Calculated properties

harmonic transition-state theory on optB88-vdW//rev-vdW-DF2 run on CH₃OH* → CH₂OH* + H* on Ir(211) precovered with 9.1 CO/nm², 1.09 nm² cell (remark: the same calculation in rev-vdW-DF2 missed its lab check on clean surfaces' barriers) finished: log10 of the forward rate constant in s⁻¹ (200 °C) = 2.4, log10 of the forward rate constant in s⁻¹ (300 °C) = 4.1, log10 of the forward rate constant in s⁻¹ (400 °C) = 5.3, log10 of the reaction probability per collision from the gas (300 °C, if the layer doesn't block it) = -7.0
harmonic transition-state theory on r2SCAN+rVV10//rev-vdW-DF2 run on reaction Rh(Me-amd)(CO)2* + O* → Rh(CO)2* + CH3NC(CH3)(O)NCH3* on Rh(111) precovered with 10.2 O per nm², 1.57 nm² cell, Me-amd: N,N'-dimethylacetamidinate (remark: the same calculation in rev-vdW-DF2 missed its lab check on clean surfaces' barriers; the barrier may be too high, as the path starts above the reactants' lowest state; DFT didn't follow the whole path; the slab's lower magnetic state isn't used; may be too fast, as any rise to the separated fragments isn't counted) finished: log10 of the forward rate constant in s⁻¹ (200 °C, per site at unit coverages) = -40.7, log10 of the forward rate constant in s⁻¹ (300 °C, per site at unit coverages) = -31.3, log10 of the forward rate constant in s⁻¹ (400 °C, per site at unit coverages) = -24.7
harmonic transition-state theory on RPBE//rev-vdW-DF2 run on HCOOH* → HCOO* + H* on Mo(110) precovered with 7.1 CO/nm², 1.12 nm² cell (remark: the layer rearranges into a higher form than its reference, and a lower one may exist) finished: log10 of the forward rate constant in s⁻¹ (200 °C) = 10.2, log10 of the forward rate constant in s⁻¹ (300 °C) = 10.7, log10 of the forward rate constant in s⁻¹ (400 °C) = 11.1, log10 of the backward rate constant in s⁻¹ (300 °C, per site at unit coverages) = 1.8
harmonic transition-state theory on rev-vdW-DF2 run on NH₃* → NH₂* + H* on Ru(101̄5) with 1.2 nm⁻² of preadsorbed 1,3-cyclohexadiene, 1.69 nm² cell, chd: 1,3-cyclohexadiene (remark: this method missed its lab check on clean surfaces' barriers) finished: log10 of the forward rate constant in s⁻¹ (200 °C) = 4.2, log10 of the forward rate constant in s⁻¹ (300 °C) = 5.6, log10 of the forward rate constant in s⁻¹ (400 °C) = 6.6, log10 of the backward rate constant in s⁻¹ (300 °C, per site at unit coverages) = -0.4
harmonic transition-state theory on r2SCAN+rVV10//rev-vdW-DF2 run on the reaction AlI2* + CuI* → AlI3* + Cu* on Al/Cu-terminated η2-CuAl(001) (axes b < c < a) (remark: the same calculation in rev-vdW-DF2 missed its lab check on barriers; a lower path, on which other bonds change too, may exist) finished: log10 of the forward rate constant in s⁻¹ (200 °C, per site at unit coverages) = 1.7, log10 of the forward rate constant in s⁻¹ (300 °C, per site at unit coverages) = 3.5, log10 of the forward rate constant in s⁻¹ (400 °C, per site at unit coverages) = 4.9, log10 of the backward rate constant in s⁻¹ (300 °C, per site at unit coverages) = 8.4
harmonic transition-state theory on r2SCAN+rVV10//rev-vdW-DF2 run on CoH(PF₃)₄* dissociation to CoH(PF₃)₃* and PF₃* on Si-precovered, Si-terminated CoSi₂(111) (16.1 added atoms/nm²), 1.49 nm² cell (remark: the same calculation in rev-vdW-DF2 missed its lab check on clean surfaces' barriers; the barrier may be too high, as the path starts above the reactants' lowest state; the saddle is mainly another motion than the bond's breaking; may be too fast, as any rise to the separated fragments isn't counted) finished: log10 of the forward rate constant in s⁻¹ (200 °C) = 2.9, log10 of the forward rate constant in s⁻¹ (300 °C) = 4.4, log10 of the forward rate constant in s⁻¹ (400 °C) = 5.5, log10 of the reaction probability per collision from the gas (300 °C) = -8.6
harmonic transition-state theory on r2SCAN+rVV10//rev-vdW-DF2 run on dissociation of adsorbed Ni(PF₃)₄ into adsorbed Ni(PF₃)₃ and PF₃ on the Ni/Si-terminated NiSi(111) surface already bearing 1.9 PF₃ per nm², 1.54 nm² cell (remark: the same calculation in rev-vdW-DF2 missed its lab check on clean surfaces' barriers; may be too fast, as any rise to the separated fragments isn't counted) finished: log10 of the forward rate constant in s⁻¹ (200 °C) = 1.0, log10 of the forward rate constant in s⁻¹ (300 °C) = 2.8, log10 of the forward rate constant in s⁻¹ (400 °C) = 4.1, log10 of the reaction probability per collision from the gas (300 °C, if the layer doesn't block it) = -7.5
harmonic transition-state theory on r2SCAN+rVV10//rev-vdW-DF2 run on the reaction SiHBr3* → SiHBr2* + Br* on Si/Ti-terminated C54-TiSi2(131) (axes a < b < c) (remark: the same calculation in rev-vdW-DF2 missed its lab check on barriers; it probably has a faster way to split; further bonds break past the saddle) finished: log10 of the forward rate constant in s⁻¹ (200 °C) = 11.4, log10 of the forward rate constant in s⁻¹ (300 °C) = 11.7, log10 of the forward rate constant in s⁻¹ (400 °C) = 11.9, log10 of the backward rate constant in s⁻¹ (300 °C, per site at unit coverages) = -8.9, log10 of the reaction probability per collision from the gas (300 °C) = 0.0
harmonic transition-state theory on rev-vdW-DF2 run on reaction Al(CH3CH(CH2)CH3)* + H* → Al* + CH3CH(CH3)CH3* on Al-terminated D023-ZrAl3(110) (remark: this method missed its lab check on barriers) finished: log10 of the forward rate constant in s⁻¹ (200 °C, per site at unit coverages) = -6.1, log10 of the forward rate constant in s⁻¹ (300 °C, per site at unit coverages) = -2.7, log10 of the forward rate constant in s⁻¹ (400 °C, per site at unit coverages) = -0.4, log10 of the backward rate constant in s⁻¹ (300 °C, per site at unit coverages) = -3.9
harmonic transition-state theory on RPBE//rev-vdW-DF2 run on reaction Cu(P(CH3)3)(Cp)* → Cu(Cp)* + P(CH3)3* on Al-terminated θ-CuAl2(001) precovered with 15.9 Al per nm², 1.83 nm² cell (remark: an adsorbed state may be short-lived; may be too fast, as any rise to the separated fragments isn't counted) finished: log10 of the forward rate constant in s⁻¹ (200 °C) = 7.9, log10 of the forward rate constant in s⁻¹ (300 °C) = 8.8, log10 of the forward rate constant in s⁻¹ (400 °C) = 9.4
harmonic transition-state theory on RPBE//rev-vdW-DF2 run on the reaction AlH2(EtCp)* → AlH2* + (EtCp)* on Al-terminated NiAl(100) (remark: an adsorbate's ring lies on the surface, and has nearly left its metal; the barrier may be far too high, as the top wasn't joined to the reactant; no saddle, as the path falls straight to the products) finished: log10 of the forward rate constant in s⁻¹ (200 °C) = 11.3, log10 of the forward rate constant in s⁻¹ (300 °C) = 11.8, log10 of the forward rate constant in s⁻¹ (400 °C) = 12.2